{"formula": "In7As5Sb2", "sg": "R3m", "xc": "PET-OMAD-S+D3(BJ) (machine-learned potential)", "energy of formation [eV/atom]": -0.07}
{"formula": "ferroelectric LiTaO3", "sg": "R3c", "case": "+1.12% shear strain between [0001] and [11-20]", "xc": "PBEsol", "remark": "doubtful", "hole mass (harmonic mean over directions) [m_e]": 2.261}
{"formula": "VS", "sg": "I4_1md", "xc": "MACE-MPA-0 (machine-learned potential)", "bulk modulus [GPa]": 162}
{"formula": "Ni7Zn3", "sg": "C2/m", "case": "AFM stacking of FM (010) layers", "xc": "MS1", "remark": "doubtful: a label or description may not fit the structure that was computed", "density of states within about 0.4 eV of the Fermi level [states/eV per atom]": 0.705, "largest spin moment on one atom [μB]": 0.491}
{"formula": "Co2Al3", "sg": "I4/mmm", "case": "at 1.5 GPa", "xc": "r2SCAN", "net moment [μB/atom]": 0.23}
{"formula": "Zr3NiO", "sg": "Cmcm", "case": "biaxially strained by -3% in the (001) plane, cell otherwise fixed", "xc": "r2SCAN", "computed band gap [eV]": 0.00}
{"formula": "Ti5Mo4Al", "sg": "P4/mmm", "xc": "r2SCAN+rVV10", "energy of formation [eV/atom]": -0.15}
{"formula": "PdPt2Si4", "sg": "R-3m", "case": "(0001)-plane biaxial strain: -2.4%", "xc": "CHGNet 0.3.0 (machine-learned potential)", "volume [Å³/atom]": 15.5}
{"formula": "Ir3Si", "sg": "I4/mcm", "case": "-3% biaxial strain in the (110) plane", "xc": "r2SCAN", "strain normal to the (110) plane [%]": 2.879}
{"formula": "87R-SiC", "sg": "R3m", "case": "uniaxial strain ∥ [1-100]: +1.5%", "xc": "HSE06", "mean transverse strain [%]": -0.211}
{"formula": "CoTi2Si2", "sg": "C2/m", "xc": "r2SCAN", "energy of formation [eV/atom]": -0.76}
{"formula": "Ba5Bi2OTe", "sg": "P4/mmm", "xc": "M06-SX", "computed smallest direct gap [eV]": 0.913}